First-principles data

Mg3Pd2Al7 [R-3m]; r2SCAN; free-carrier plasma frequency 4.97 eV; root-mean-square Fermi velocity 6.56 ×10⁵ m/s; product of electrical resistivity ρ and carrier mean free path λ 14.0 ×10⁻¹⁶ Ω m²; lowest free-carrier plasma energy 3.54 eV; largest principal plasma frequency 5.55 eV; resistivity × MFP along the best axis 11.5 ×10⁻¹⁶ Ω m²